We ran rSCAN on tetragonal C3 Ta2 Ti1 (I4/mmm) and found that its density of states within about 0.2 eV of the Fermi level is 0.297 states/eV per atom.

We ran DFT (r2SCAN) on orthorhombic B1 Co1 Fe1 (Ima2) (+1.5% (001) biaxial strain) and found that its density of states within about 0.2 eV of the Fermi level is 0.498 states/eV per atom, its spin polarisation near the Fermi level is -55.22 % and its largest spin moment on one atom is 2.447 μB.

We ran DFT (PBE) on cubic ZrC (+4.5% [001] uniaxial strain) and found that its density of states within about 0.2 eV of the Fermi level is 0.156 states/eV per atom, its mean Fermi velocity is 5.527 10⁵ m/s, its energy relative to the unstrained cell is 29.49 meV/atom and its uniaxial stress, positive in tension is 15.06 GPa.

We ran WC on trigonal Co1 Si2 (P$\bar{3}$m1) and found that its density of states within about 0.2 eV of the Fermi level is 0.558 states/eV per atom.

We ran SCAN on hexagonal Fe1 Mn1 (P$\bar{6}$m2) and found that its density of states within about 0.2 eV of the Fermi level is 1.067 states/eV per atom and its mean Fermi velocity is 3.564 10⁵ m/s.

We ran DFT (r2SCAN) on CuAuSn (I4/mmm) and found that its density of states within about 0.2 eV of the Fermi level is 0.300 states/eV per atom.

We ran DFT (r2SCAN) on orthorhombic C2 Ta1 Ti1 (Pmmn) (+2.4% axial strain along [100] at fixed cross-section) and found that its density of states within about 0.2 eV of the Fermi level is 0.289 states/eV per atom, its energy relative to the unstrained cell is 11.04 meV/atom and its uniaxial stress, positive in tension is 13.34 GPa.

When Ta$_2$GaC MAX phase is calculated with DFT (LDA), the density of states within about 0.2 eV of the Fermi level is 0.403 states/eV per atom.

When cubic Ge4 Si1 Ta3 (P$\bar{4}$3m) is calculated with DFT (PBEsol), the density of states within about 0.2 eV of the Fermi level is 0.693 states/eV per atom.

When TaGe2Sb (R3m) (+3% biaxial strain in the (0001) plane) is calculated with r²SCAN+rVV10, the density of states within about 0.2 eV of the Fermi level is 0.512 states/eV per atom, the mean Fermi velocity is 3.516 10⁵ m/s, the energy relative to the unstrained cell is 15.26 meV/atom and the mean in-plane stress, positive in tension is 3.750 GPa.

When orthorhombic O4 Ta1 V1 (Cmmm) is calculated with DFT (r2SCAN), the density of states within about 0.2 eV of the Fermi level is 0.330 states/eV per atom, the spin polarisation near the Fermi level is 99.76 % and the largest spin moment on one atom is 1.832 μB.

We ran optB86b-vdW on monoclinic ordered TiS$_{1.5}$Se$_{0.5}$ (Cm) (remark: doubtful) and found that its density of states within about 0.2 eV of the Fermi level is 0.312 states/eV per atom.

We ran PW91 on hexagonal Si2 Sn1 (P6/mmm) and found that its density of states within about 0.2 eV of the Fermi level is 0.563 states/eV per atom and its mean Fermi velocity is 10.82 10⁵ m/s.

When rhombohedral Cl1 In2 P1 (R$\bar{3}$m) is calculated with DFT (PBE), the density of states within about 0.2 eV of the Fermi level is 0.376 states/eV per atom.

When trigonal C3 Ge2 Nb1 Si4 (P3m1) (at a pressure of 9 GPa) is calculated with DFT (PBE), the density of states within about 0.2 eV of the Fermi level is 0.353 states/eV per atom.

We ran rSCAN on hexagonal C2 N3 Nb4 W1 (P$\bar{6}$m2) and found that its density of states within about 0.2 eV of the Fermi level is 0.348 states/eV per atom.

We ran DFT (LDA) on rock-salt CdTe and found that its density of states within about 0.2 eV of the Fermi level is 0.445 states/eV per atom and its mean Fermi velocity is 6.111 10⁵ m/s.

When Zn2SSe (R-3m) is calculated with DFT (PBEsol), the density of states within about 0.2 eV of the Fermi level is 0.178 states/eV per atom and the mean Fermi velocity is 3.769 10⁵ m/s.

We ran revPBE on MoRuN2 (P3m1) and found that its density of states within about 0.2 eV of the Fermi level is 0.600 states/eV per atom.

We ran rev-vdW-DF2 on WReSe4 (P-6m2) and found that its density of states within about 0.2 eV of the Fermi level is 0.588 states/eV per atom, its spin polarisation near the Fermi level is 11.88 % and its largest spin moment on one atom is 0.339 μB.

When tetragonal Pd2 Sb2 Sr1 (I4/mmm) (in the unit cell of SrPd$_2$Ge$_2$) is calculated with DFT (r2SCAN), the density of states within about 0.2 eV of the Fermi level is 0.308 states/eV per atom.

We ran PBE+D3(BJ) on trigonal S3 Se3 Sn2 Ta1 (P3m1) (at a pressure of 1.5 GPa) and found that its density of states within about 0.2 eV of the Fermi level is 0.232 states/eV per atom.

When orthorhombic Co1 Ni2 Si6 (Immm) (+2% axial strain along [010] at fixed cross-section) is calculated with DFT (r2SCAN), the density of states within about 0.2 eV of the Fermi level is 0.131 states/eV per atom, the energy relative to the unstrained cell is 3.634 meV/atom and the uniaxial stress, positive in tension is 4.631 GPa.

When rhombohedral Bi2 O2 Te1 (R$\bar{3}$m) is calculated with PBE+D3(BJ), the density of states within about 0.2 eV of the Fermi level is 0.168 states/eV per atom.